Simulation summary

We ran PET-OMat-S (machine-learned potential) on tetragonal Ti2FeCo in P4/mmm, No. 123 and found that its ΔE_mix vs. Pm-3m TiFe and Pm-3m TiCo is 4.846 meV/atom.